Simulation summary

trigonal disilicon tritelluride (P$\bar{3}$1m, #162) was studied in MS0 (remark: doubtful: it includes the strain energy of another functional's geometry), where its formation energy per atom equals 0.12 eV per atom. Experiment gives Si2Te3 (P-31c) a formation enthalpy of -18.3 kcal/mol, or -0.159 eV/atom (mass spectrometry of vapour).